| Compound | Symmetry | Case | Theory | Remark | Result |
|---|---|---|---|---|---|
| OH- and NH-terminated β-Si3N4(0001) (6.0 OH/nm², 6.0 NH/nm²) | - | tetrakis(dimethylamido)molybdenum adsorbed, 1.50 nm² surface unit cell | ωB97M-V//r2SCAN+rVV10 | not checked against measurements; the slab has a lower form | molecular E_ads, negative for exothermic adsorption -0.87 eV |
| diamond cubic Si | Fd-3m | C on Si's site next to a vacancy of Si, charge -1, spin 1/2, about Cs symmetry, nucleus: C with 3 Si at 1.86 Å, part of the defect, 4.35 Å from the atom with the most spin | r2SCAN on HSE06 geometries | in a test radical the isotropic part was over 25% off the all-electron value | isotropic ¹³C hyperfine coupling constant 7.07 MHz; anisotropic ¹³C HFC A_aniso (A∥ = A_iso + 2A_aniso) 2.53 MHz |
| reaction W((CH3)3CN)2* + O* → W(CH3C(CH2)(CH3)N)((CH3)3CN)* + OH* on W(110) | - | - | rev-vdW-DF2 | this method puts whole depositions too far uphill; a ligand is bound by another atom than usual | Δ_rE for separately adsorbed species 0.53 eV |
| the gas-phase dissociative ionization e⁻ + SbHCl → SbCl⁺ + H + 2 e⁻ | - | - | PBE0-D3(BJ)//ωB97X-D3(BJ) | not checked against measurements | thermochemical threshold E_th(0 K) 10.87 eV |
| a Si dangling bond (backed by three O) near the interface of SiO2 on the polar faces of 4H-SiC | - | 4.6 Å into the amorphous SiO2 from interface 1, the Si face, (0001), of 4H-SiC against SiO2, total charge 0, reaction: Si-H + HF → Si-F + H2 | RPBE | one path at one site in one model; not checked against measurements | activation energy of the forward reaction 1.57 eV; energy of the transition state relative to the final state 2.47 eV; reaction energy (negative = exothermic) -0.91 eV |
| gaseous MnCp(OH) | - | name: (cyclopentadienyl)(hydroxo)manganese | ωB97M-V//ωB97X-D3(BJ) | - | manganese 4s content of the orbital containing the added electron in the relaxed negative ion 53 %; manganese 3d content of the orbital containing the added electron in the relaxed negative ion 23 %; contribution from outside the free atoms' occupied shells to the extra electron's orbital in the optimised anion 19 %; r_rms (added-electron orbital, anion at its optimized geometry) 2.5 Å |
| gas-phase dissociative ionization e⁻ + SiEt2Cl2 → SiEt2Cl⁺ + Cl + 2 e⁻ | - | - | r2SCAN-D4//ωB97X-D3(BJ) | not checked against measurements | thermochemical threshold E_th(0 K) 11.45 eV |
| Zn substituting for one Si atom at a depth of 1.9 Å in Si-terminated TaSi2(10-12) | - | - | BEEF-vdW on rescaled rev-vdW-DF2 geometries | the same calculation in rev-vdW-DF2 missed its lab check on pure metals | substitution energy of Zn for Si relative to bulk Zn and bulk Si 1.39 eV; segregation energy E_seg with respect to the same type of site at a depth of 4.2 Å (negative if this site is favoured) 0.30 eV |
| β-Ga2O3 (space group C2/m) doped with 3.2×10²¹ cm⁻³ Ta (8.33% substitution on the Ga sublattice) | - | periodically repeated neutral dopants, site with 6 O neighbors, r2SCAN lattice constants of the pristine host, no SOC | TASK on r2SCAN geometries | not checked against measurements; dopant states pin the Fermi level, so the carrier count is an estimate | doping-induced valence band edge shift (aligned at the host cores) -0.128 eV; remaining spectral weight at the top of the valence band 96 %; Ta character at the top of the valence band 0.2 %; valence band edge spin splitting (minority minus majority) 0.002 eV; shift of the conduction band minimum on doping, referenced to the host atomic cores 0.010 eV; fraction of spectral weight preserved at the conduction band edge 60 % |
| decomposition of adsorbed Zn(C2H5)Cl to adsorbed ZnCl and adsorbed C2H5 on the Co(0001) surface | - | - | optB88-vdW//rev-vdW-DF2 | the same calculation in rev-vdW-DF2 missed its lab check; only an estimate, as no saddle converged; a reactant or product has no intact minimum | apparent activation barrier, referenced to the gas-phase reactant -1.00 eV |
| the reaction MoOCl4* + H* → MoOCl3* + HCl* on Si-terminated Mo5Si3(110) | - | - | RPBE//rev-vdW-DF2 | - | E_act vs. separately adsorbed reactants 1.98 eV |
| NH3(a) → NH2(a) + H(a) on the Pt(111) facet | - | - | rev-vdW-DF2 | - | transition-state N–H bond length for the bond being broken 1.88 Å; ν_imag of the transition state (magnitude, slab frozen) 387 1/cm; net QTAIM charge on the adsorbate in the transition state -0.02 e; ΔE_ZPE‡ for the forward reaction -0.21 eV |